First-principles data

r2SCAN gives MoV8Ta [No. 12] a mean distance from V to its 8 nearest neighbours of 2.623 Å and a mean distance from Ta to its 8 nearest neighbours of 2.675 Å.